C6 Hf3 Nb2 Ta1 (010) [C2/m], slab thickness = 4.8 Å
functional: BEEF-vdW
remark: doubtful: it includes the strain energy of another functional's geometry
surface energy: 3.5 J/m2